[PBEsol] Zr2AsN (P4/mmm, tetragonal) (remark: without LO-TO splitting): highest-frequency Γ mode without LO–TO splitting = 358 1/cm
[PBEsol] BaInSb (Pnma) (remark: without LO-TO splitting): highest-frequency Γ mode without LO–TO splitting = 152 1/cm
[PET-OMAD-S (machine-learned potential)] HgCd4STe4 (R3m, rhombohedral) (remark: without LO-TO splitting): highest-frequency Γ mode without LO–TO splitting = 262 1/cm
[SevenNet-l3i5 (machine-learned potential)] FeCoPt2 (I4/mmm) (remark: without LO-TO splitting): highest-frequency Γ mode without LO–TO splitting = 246 1/cm
[PET-OMAD-S (machine-learned potential)] ZnNb4Si (P4/mcc, tetragonal) (remark: without LO-TO splitting): highest-frequency Γ mode without LO–TO splitting = 393 1/cm
[PBEsol] Ag2TeS (Cmc21, orthorhombic) (remark: without LO-TO splitting): highest-frequency Γ mode without LO–TO splitting = 269 1/cm
[PBEsol] BiInAg (F-43m, cubic) (remark: without LO-TO splitting): highest-frequency Γ mode without LO–TO splitting = 110 1/cm
[PBEsol] AlIn2As2Sb (Cm, monoclinic) (remark: without LO-TO splitting): highest-frequency Γ mode without LO–TO splitting = 337 1/cm
[PBEsol] Sc3NiAl3Si2 (P-62m) (remark: without LO-TO splitting): highest-frequency Γ mode without LO–TO splitting = 383 1/cm
[PET-OMAD-S (machine-learned potential)] ZnAuHf4C2 (P-6m2, hexagonal) (remark: without LO-TO splitting): highest-frequency Γ mode without LO–TO splitting = 587 1/cm
[SevenNet-0 (machine-learned potential)] Bi2Ba2O2Te3 (C2/m, monoclinic) (remark: without LO-TO splitting): highest-frequency Γ mode without LO–TO splitting = 473 1/cm
[MACE-MPA-0 (machine-learned potential)] AlIn4PSb4 (Imm2, orthorhombic) (remark: without LO-TO splitting): highest-frequency Γ mode without LO–TO splitting = 321 1/cm